Computed values

Q: What does rev-vdW-DF2 give for atomic O adsorbed on Si-terminated hexagonal MoSi2(10-11)?
A: The minimum adsorbate–surface O–Si distance is 1.67 Å.

Q: What does rev-vdW-DF2 give for PO adspecies on the Si termination of CoSi$_{2}$(111)?
A: The minimum adsorbate–surface O–Si distance is 1.74 Å, the minimum adsorbate–surface P–Co distance is 2.25 Å, the minimum adsorbate–surface P–Si distance is 2.48 Å and the adsorbate O–P bond length is 1.67 Å.

Q: What does rev-vdW-DF2 give for SiHOC(CH3)(CHC(CH3)(O)) adsorbed on Si-terminated MnP-type RhSi(011) (axes b < a < c)?
A: The minimum adsorbate–surface O–Si distance is 1.70 Å, the minimum adsorbate–surface C–Si distance is 1.97 Å, the minimum adsorbate–surface Si–Rh distance is 2.31 Å, the d$_{max}$(C-C) within the adsorbate is 1.52 Å, the longest intra-adsorbate C-O bond length is 1.44 Å and the adsorbate O–Si bond length is 1.65 Å.

Q: What does rev-vdW-DF2 give for acac adsorbed on Ni/Si-terminated NiSi(111) (acac: acetylacetonate)?
A: The minimum adsorbate–surface O–Si distance is 1.69 Å, the minimum adsorbate–surface C–Si distance is 1.95 Å, the d$_{max}$(C-C) within the adsorbate is 1.52 Å and the longest intra-adsorbate C-O bond length is 1.44 Å.

Task: estimate the r²SCAN+rVV10 result for HCOOH on dehydrated amorphous SiO$_{2}$ with strained, exposed Si and 1.4 free OH/nm² (non-dissociative adsorption, θ = 0.69 nm⁻²) (remark: one small patch, and a learned potential made the glass; the surface is metastable, as it has a lower form; at best metastable, as a reacted form is lower in r2SCAN+rVV10).
Answer: shortest O-Si bond length between adsorbate and surface 1.86 Å, largest Δd(C-O) on adsorption -0.045 Å, largest Δd(C-H) on adsorption -0.008 Å and largest Δd(O-H) on adsorption 0.002 Å

Q: What does r²SCAN+rVV10 give for OH on 1 ML H-capped Si(111) (one H atop each top Si) (non-dissociative adsorption, θ = 0.87 nm⁻²) (remark: a bond of the surface opens)?
A: The shortest O-Si bond length between adsorbate and surface is 1.66 Å and the largest Δd(O-H) on adsorption is -0.012 Å.

Q: What does rev-vdW-DF2 give for the O adatom on Si-terminated C54-TiSi$_{2}$(111) with 13.2 preadsorbed Si atoms per nm² (surface cell area 1.36 nm²) (remark: the search may have missed a lower arrangement of the layer)?
A: The minimum adsorbate–surface O–Si distance is 1.68 Å.

Q: What does rev-vdW-DF2 give for CO2 adsorbed on Si-terminated tetragonal WSi2(112)?
A: The minimum adsorbate–surface O–Si distance is 1.80 Å, the minimum adsorbate–surface C–W distance is 2.14 Å, the minimum adsorbate–surface C–Si distance is 2.33 Å and the longest intra-adsorbate O-C bond length is 1.34 Å.

Q: What does rev-vdW-DF2 give for adsorbed SiHOC(CH$_{3}$)(CHC(CH$_{3}$)(O)) on PtSi(011) (Si termination, lattice parameters b < a < c)?
A: The minimum adsorbate–surface O–Si distance is 1.69 Å, the minimum adsorbate–surface C–Si distance is 2.00 Å, the nearest-neighbour distance from adsorbate Si to surface Si is 2.35 Å, the minimum adsorbate–surface Si–Pt distance is 2.39 Å, the d$_{max}$(C-C) within the adsorbate is 1.52 Å and the longest intra-adsorbate C-O bond length is 1.43 Å.